Simulation summary

compound	symmetry	case	method	mean outward shift of the defect site's first shell of neighbours [Å]	largest shift of a host atom [Å]
CoAl2O4	Fd-3m	neutral Al vacancy, 28-atom cell	DFT (PBEsol)	0.184	0.221
WSeTe	No. 187	neutral tellurium antisite on the selenium site, 24-atom simulation cell, -0.5% equibiaxial strain parallel to (0001)	rev-vdW-DF2	0.049	0.050